DFT results

compound; symmetry; system; functional; thermoelectric power (TEP) at 900 K with doping of 1e+18 per cubic centimetre [μV/K]; thermoelectric power (TEP) at 900 K with doping of 1e+19 per cubic centimetre [μV/K]; thermoelectric power (TEP) at 900 K with doping of 1e+20 per cubic centimetre [μV/K]; thermoelectric power (TEP) at 900 K with doping of 1e+21 per cubic centimetre [μV/K]
F2H4N2Sn; C2/m; p-type conduction; r²SCAN with spin–orbit coupling; 776; 577; 378; 176
icosahedral boron arsenide (B6As); -; free carriers (electrons); HSE06 with spin–orbit coupling; -629; -432; -240; -93